Computed values

Task: estimate the DFT (r2SCAN) result for Rb2KYF6 in P21/c.
Answer: square root of the per-axis mean-square displacement (MSD) of Rb at 298 K 0.167 Å, square root of the per-axis mean-square displacement (MSD) of K at 298 K 0.133 Å, square root of the per-axis mean-square displacement (MSD) of Y at 298 K 0.112 Å and square root of the per-axis mean-square displacement (MSD) of F at 298 K 0.187 Å